A (001) slab of FeSi-type CoGe (6.9 Å thick film) was studied in DFT-PBE, where its magnetization M equals 0.14 μB/atom.
Within HSE06@PBE, a (11-20) slab of MgZn2Te3 [P3m1] (4.4 Å thick film) is found to have a theoretical bandgap of 3.34 eV.